Simulation summary

BiAlSe3 in Ama2, (010) surface
functional: r²SCAN+rVV10
surface energy: 0.10 J/m²

Ni3GeSi5 in P3m1
functional: DFT-r2SCAN
energy of formation: -0.29 eV per atom

hexagonal Sc₂MgC in #194
functional: DFT-r2SCAN
bulk modulus: 68 GPa

Ta22TlGa5SnC16 in P3m1
functional: DFT-r2SCAN
resistivity times mean free path: 27.7 10⁻¹⁶ Ω m²
resistivity times mean free path, along the best axis: 19.3 10⁻¹⁶ Ω m²
resistivity times mean free path, along the worst axis: 204.6 10⁻¹⁶ Ω m²
spin polarisation of the current, negative for the minority spin: 0.00 %

rhombohedral Rh₂O₃ in #167, (011̄2) slab
functional: DFT-r2SCAN
ionization potential: 5.01 eV

CoGa2O4 in Imma
functional: DFT-HSE06
energy of formation: -1.85 eV per atom

orthorhombic ordered W₀.₅Mo₀.₅B in #26
functional: DFT-r2SCAN
shear modulus: 154 GPa
Young's modulus: 402 GPa

TiGeO4 in P2/c, (021) surface
functional: DFT-r2SCAN
surface energy: 1.16 J/m²